- Ti_Hf defect near the interface between amorphous HfO2 and the amorphous SiO2 beneath it, 0.4 Å into the amorphous HfO2 from interface 2, at a site bonded to 7 O: HSE06 hybrid DFT (remark: one site in one model; not converged with the cell's size; this method missed its lab check) effective correlation energy U_eff at charge state -1 1.48 eV
- amorphous SiO2 with 4.1 OH per nm², carrying the product of Ru(chd)(CO)3 → Ru(chd)(CO)2* + CO, reaction Ru(chd)(CO)2* + H2 → Ru(chd)(CO)(H2)* + CO (with the co-reactant's H-H bond parted), 1.45 nm² cell: ωB97M-V//r2SCAN+rVV10 (remark: not checked against measurements; one patch of a glass that a learned potential made; the precursor's own reaction is doubtful; the slab has a lower form) ΔE_rxn (separated reactants → adsorbed products) 0.81 eV, ΔEr for non-interacting reactants going to non-interacting products 0.95 eV, E_des of the gaseous product 0.14 eV
- indium gallium zinc oxide [R3m], N interstitial (N_i): DD-RSH-CAM (remark: a lower state may be missing; the host's gap may be too wide; this method missed its lab check) charge-state transition level (3+/2+) referenced to the VBM 2.01 eV, charge-state transition level (3+/2+) under the CBM 2.46 eV, charge-state transition level (2+/+) referenced to the VBM 2.68 eV, charge-state transition level (2+/+) under the CBM 1.78 eV, charge-state transition level (+/0) referenced to the VBM 3.41 eV, donor ionization energy (+/0) 1.06 eV
- the gas-phase dissociative electron attachment e⁻ + BH2(SiH3) → BH2⁻ + SiH3: B2GP-PLYP-D3(BJ)//ωB97X-D3(BJ) (remark: not checked against measurements; a ground state's spin is unsure) thermodynamic energy threshold E_thr at 0 K 3.42 eV
- non-crystalline HfO2 with 6.7 surface OH groups per square nanometer, reaction AsH3 → AsH2* + H* (with the H going to the surface's O), 1.19 nm² cell, gas at 10 Pa: transition-state theory on HSE06-D3(BJ)//r2SCAN+rVV10 (remark: r2SCAN+rVV10 missed its lab check on sticking probabilities; one patch of a glass that a learned potential made; other bonds change too) Arrhenius parameter Ea for the rate constant from the adsorbed state at 250 °C 0.73 eV, log10 of the rate constant from the adsorbed state in s⁻¹ at 250 °C 4.7, common logarithm of the rate coefficient for the reverse process (per second) at 250 °C 11.9, log10 of the site-normalised forward rate (s⁻¹) at 250 °C, reverse step neglected -0.1
- aqueous [FeF2(OH)(H2O)]⁻, distorted tetrahedral, quintet: ωB97M-V/SMD//B3LYP-D4 with no outer waters IAO charge on Fe 1.41 e, average net charge per F ligand from IAO population analysis -0.85 e, hydroxo ligand charge q(OH) from IAO population analysis -0.78 e, IAO charge on the water ligand 0.07 e, highest IAO charge on any H atom 0.431 e, spin density condensed to the iron atom 3.75
- Hacac on Mo(321), Hacac: acetylacetone (enol): rev-vdW-DF2 nearest-neighbour C_ads–Mo_surf distance 2.31 Å, nearest-neighbour O_ads–Mo_surf distance 2.11 Å, longest C-C bond length in the adsorbate 1.50 Å, longest intra-adsorbate C-O bond length 1.48 Å
- silicon [Fd-3m], interstitial Cu at the perfect screw dislocation, Burgers vector 1/2⟨110⟩, line along ⟨110⟩, core structure: glide set, reconstructed with a double period, one defect per 15.4 Å of line: r2SCAN meta-GGA shortest interatomic distance to Cu at the core in charge state +1 2.4 Å, q_Löwdin(Cu) at the dislocation core, defect charge q = +1 0.78 e, lowest-energy site to core center distance (q = +1) 1.0 Å, ΔV/V (Voronoi) of its most favorable site in the clean core (q = +1) 4.7 %
- clean Cu(111), ordered monolayer of the carboxylic acid C13H26O2 (R-COOH → RCOO* + ½ H2, R = dodecyl), 5.21 molecules per nm², 2 per cell: rev-vdW-DF2 number of tail bonds in the gauche conformation 0 per cell, average number of bonds between adsorbate and surface, Nb 2 per molecule, mean O_ads–Cu_surf bond length 2.01 Å
- cleavage of the In–O bond by HCl in water for the InF2(H2O)-OIn(OH)2(H2O) cluster model of In2O3, 3 further explicit waters, etchant at 1 mol/L, its parts already together, a path on which the metal first binds the new group: ωB97M-V/C-PCM//B3LYP-D4 (remark: this method missed its lab check; the metal has fewer neighbors than in many solids, so may react far more easily than its film; the metal may hold too few waters; ωB97M-V's barriers on metals are below measured ones; forms with a further bridge, which can be much lower, were left out) Δ‡G at 25 °C (greatest increase from the reactants or any preceding local minimum) 66.6 kJ mol⁻¹, common logarithm of the transition-state theory (TST) rate per bond per second with 1 molar pre-associated etchant at 25 °C 1.1
- α-gallium oxide, W interstitial (W_i): G0W0 from r2SCAN + r2SCAN relaxation energies (remark: a lower state may be missing; spin-orbit coupling matters here, and is left out; less sure for a partly filled d or f shell; an unsure finite-size correction; a charge may not be stable; the host's gap may be too narrow; not converged with the cell's size; not checked against measurements) charge-state transition level (4+/3+) referenced to the VBM 3.24 eV
- pristine monoclinic ZrO2(-111), surface Zr atom (bonded to 6 O, and to N of the adsorbate; 0.8 Å below the adsorbate-free surface's top heavy atom) beside intact adsorbed SiMe3(NHSiMe3), coverage 0.75 per nm²: HSE06 ΔSCF on r2SCAN+rVV10 geometries (remark: its lab check passed, but had no case like this; at best metastable, as a reacted form is lower; less sure for a transition metal in a compound) Zr 3d5/2 binding energy shift relative to the substrate peak -0.08 eV
- stack of monoclinic HfO2(010) between Pt(111) electrodes: LAK (remark: one small model of the interface; run without spin) number of electrons gained by the electrode per unit interface area from Bader analysis 0.54 per nm²
- clean (001) face of TiSi2 in the C54 structure, C atom (bonded to H, C and N) of intact adsorbed pyrrole, coverage 0.64 per nm²: PBEsol ΔSCF on r2SCAN+rVV10 geometries (remark: its lab check passed, but had no case like this; the thin slab distorts; the surface is metastable, as it has a lower form) Fermi-referenced C 1s XPS binding energy calibrated to a single measured peak 285.23 eV
- gas-phase dissociative ionization e⁻ + RhCp(CO)(OH2) → RhCp(CO)⁺ + H2O + 2 e⁻: r2SCAN-D4//ωB97X-D3(BJ) (remark: not checked against measurements) thermodynamic energy threshold E_thr at 0 K 7.64 eV
- surface reaction CH3C(O)CHCCHC(ads) + O(ads) → CH2C(O)CHCCHC(ads) + OH(ads) on Ru(0001): optB88-vdW//rev-vdW-DF2 (remark: not checked against measurements) reaction energy at infinite separation of the adsorbed species 0.46 eV
- alpha-Al2O3 [R-3c], interstitial Rh, net spin 0 μB at charge +3 and 1 μB at charge +2, in a metastable form at charge +3: HSE06 hybrid DFT (remark: such values missed their lab check) emission FWHM at 0 K for electron capture in charge state +3 0.82 eV, photoluminescence linewidth at 0 K for recombination of a valence-band hole with the defect in charge state +2 0.81 eV
- dissociation step Mo(HCl)N(ad) → MoN(ad) + HCl(ad) on β-Mo2N(001) with mixed Mo/N termination: harmonic transition-state theory on rev-vdW-DF2 (remark: this method missed its lab check on barriers) base-10 logarithm of the forward reaction rate constant in s⁻¹ at 200 °C 8.9, base-10 logarithm of the forward reaction rate constant in s⁻¹ at 300 °C 9.5, base-10 logarithm of the forward reaction rate constant in s⁻¹ at 400 °C 10.0, log10 of the reverse rate coefficient in s⁻¹ per surface site at 300 °C, for unit coverages of the reacting species 11.3
- an isolated pair of neutral Ar and Ni atoms, lowest electronic state found: scalar-relativistic r2SCAN splitting between the two lowest-energy electron configurations found (R = 2.4 Å) 0.16 eV, splitting between the two lowest-energy electron configurations found (R = 2.6 Å) 0.12 eV, splitting between the two lowest-energy electron configurations found (R = 2.8 Å) 0.08 eV
- single Ag atom on free-standing 1L 1H-MoS2 with one S vacancy in the upper face at ε = +6% (biaxial tension), at the transition state for passing through: r2SCAN+rVV10 height above the mid-plane of the sheet 1.04 Å, electrons lost by Ag according to Bader charge analysis 0.25 e, Hirshfeld moment on Ag 0.01 Bohr magnetons, net spin moment 1 Bohr magnetons, minimum Ag–S distance 2.25 Å, minimum Ag–Mo distance 2.75 Å
- Al2La [Fd-3m], V_AlV_La: DFT (PBEsol) (remark: the same calculation in r2SCAN missed its lab check on diffusion in compounds) defect formation energy (effective), E_f^eff, for the on-stoichiometry crystal at 300 °C 2.71 eV
- amorphous Si3N4 with 4.3×10¹⁴ cm⁻² NH2 and 4.3×10¹⁴ cm⁻² NH, reaction N-H* + Hf(OtBu)4 → N-Hf(OtBu)3* + tBuOH (Hf(OtBu)4 = tetrakis(tert-butoxo)hafnium), 2.33 nm² cell, gas at 10 Pa: transition-state theory on r2SCAN+rVV10 (remark: this method missed its lab check on sticking probabilities; its edge-sharing tetrahedra may be unusually reactive; one patch of a glass that a learned potential made; the slab has a lower form) Arrhenius parameter Ea for the rate constant from the adsorbed state at 250 °C 0.42 eV, log₁₀ of the Arrhenius prefactor for the surface reaction starting from the adsorbed state, in s⁻¹, at 250 °C 13.2, log10 of the rate constant from the adsorbed state in s⁻¹ at 250 °C 9.2, common logarithm of the rate coefficient for the reverse process (per second) at 250 °C 9.9, log10 of the reactive uptake coefficient at 250 °C -1.4
- amorphous InGaO_x (In/Ga = 1/2), O atom (bonded to 3 Ga at 1.85 to 1.96 Å), defect-free, quenched sample 1: r2SCAN with semicore states (remark: such values missed their lab check; a learned potential made the glass) electric quadrupole coupling constant C_Q of the O-17 nucleus 4.00 MHz
- clean TiN(100), reaction MoCl5 → MoCl4* + Cl* at a full inhibitor layer of ethanol (bound by EtOH → C2H5O* + ½ H2; 6.7 per nm²), 1.78 nm² cell: r2SCAN+rVV10 (remark: not checked against measurements; an unconfirmed saddle) apparent activation energy relative to the separated reactants -0.92 eV, inhibitor-induced shift in transition-state energy (inhibited minus uninhibited surface, each at its best site) 4.71 eV